First-principles data

| Compound | Symmetry | System | Theory | Remark | Heat of formation [eV atom⁻¹] |
|---|---|---|---|---|---|
| ZrTaSi | P-62m | - | HSE06 | - | -0.7 |
| CaSe6Sr5 | No. 189 | - | MACE-MPA-0 (machine-learned potential) | - | -2.0 |
| HgS3Zn2 | No. 156 | - | LDA | - | -0.7 |
| BiGaO3 | R-3 | - | r2SCAN+D3(BJ)-ATM | - | -1.7 |
| Li4AgCu | Amm2 | - | HSE06 | - | -0.1 |
| Y2Rh3Cu | R-3m | - | MACE-MPA-0 (machine-learned potential) | - | -0.6 |
| CdSe4Zn | No. 14 | - | MACE-MPA-0 (machine-learned potential) | - | -0.3 |
| AsGa4InSb4 | No. 44 | - | PBEsol | - | -0.1 |
| GaInTi2 | No. 123 | - | LDA | doubtful: it includes the strain energy of another functional's geometry | -0.4 |
| GaPdRuZr | No. 119 | - | PET-OMat-S (machine-learned potential) | - | -0.6 |
| La6RhTe2 | No. 189 | - | mBEEF | doubtful: it includes the strain energy of another functional's geometry | -1.0 |
| MoPtTiV | No. 216 | - | WC | doubtful: it includes the strain energy of another functional's geometry | -0.4 |
| Zr2Ni2Au | P4/mbm | - | PBEsol | - | -0.6 |
| Pd3PtSi4Zr2 | No. 21 | - | GAM | doubtful: it includes the strain energy of another functional's geometry | -0.8 |
| AlCuTe2 | No. 6 | 2D sheet, number of layers: 1 | PET-MAD-S 1.6+D3(BJ) (machine-learned potential) | - | -0.3 |
| AsCoHf | No. 62 | - | HSE06 | doubtful: it includes the strain energy of another functional's geometry | -0.7 |